formula, space group, case, observed, functional, remark, ω_max(Γ) [1/cm]
rutile SnO2, P42/mnm, "-3.6% biaxial strain in the (100) plane, other dimensions held", "unstrained SnO2 (rutile, P42/mnm): highest zone-centre phonon 777 cm⁻¹ (single crystal, B2g mode)", GGA-PBEsol, without LO-TO splitting, 802